dehydrated a-SiO2 (strained, exposed Si sites, 1.4 free OH nm⁻²), C atom (in C3H9HfO3; bonded to 3 H and O; C-O 1.40 Å; one of 2 alike) of reacted Hf(OMe)4 (split into C3H9HfO3 (on O and Si) and CH3O (on Si)), surface coverage 0.69 nm⁻² by r2SCAN+rVV10 (remark: one small patch, and a learned potential made the glass; the surface is metastable, as it has a lower form; other products may be lower) => r(C-H) 1.09 Å, z − z(top heavy atom of the adsorbate-free surface) 2.7 Å